- InSbS$_3$ (Cmc2$_1$, No. 36), +2.4% uniaxial strain along [010]: PBE0 calculated energy gap 1.80 eV
- ZrGe$_2$ (Cmcm, No. 63): LDA (VWN) calculated energy gap 0.00 eV; vs experiment: band gap = 0 eV (oC12 (ZrSi2), a metal, no gap)
- TaPt$_8$ (I4/mmm, No. 139), -1.6% uniaxial strain along [100]: DFT (PBEsol) calculated energy gap 0.00 eV
- Cd3In2GaAs3S3 (Cm): LC-ωPBE calculated energy gap 5.39 eV
- Cs$_2$SI$_3$ClBr$_2$ (Fmm2, No. 42): hybrid DFT (HSE06) calculated energy gap 1.63 eV
- PdNiAgSn (I$\bar{4}$m2, No. 119): DFT (PBEsol) calculated energy gap 0.00 eV
- half-Heusler TiIrAs, +0.5% biaxial strain in the (001) plane: hybrid DFT (HSE06) calculated energy gap 1.50 eV
- Li$_2$BiSbTe$_4$ (P2/m, No. 10): hybrid DFT (HSE06) calculated energy gap 1.32 eV
- La4Se5S (P-1): hybrid DFT (HSE06) calculated energy gap 2.28 eV
- Cd2Be2S3Se (R3m), -1% uniaxial strain along [1-100]: hybrid DFT (HSE06) calculated energy gap 2.59 eV
- K2Mg3GeP4 (C222): DFT (PBEsol) calculated energy gap 0.78 eV
- Y$_3$NbRu$_4$ (P4/mmm, No. 123): hybrid DFT (HSE06) calculated energy gap 0.00 eV